DFT results

compound, symmetry, case, method, "calculated direct gap E_g,dir [eV]"
(100)-oriented ZnHgCdS3 surface, P21, 12.0 Å thick film, HISS, 2.792
HfZrS4, C2/c, "sheet, 2 layers", HISS+SOC, 2.338
(010)-oriented AlBi2ScO6 surface, P21/c, 8.4 Å thick film, HISS, 3.858
K2PtAs2, Cmcm, "(100) surface, 6.3 Å film", HSE06, 0.833
(11-20)-oriented ZnHg3Se2Te2 surface, R3m, 11.0 Å thick film, r2SCAN, 0.811
(010)-oriented ZnCdMgSe3 surface, Imm2, 6.2 Å thick film, HSE06, 2.743
(11-20)-oriented PtSrO3 surface, R-3, 11.1 Å thick film, HSEsol+SOC, 2.113
Hf4SSe6Te, Cm, "freestanding sheet, 2 ML", HSE06+D3, 0.912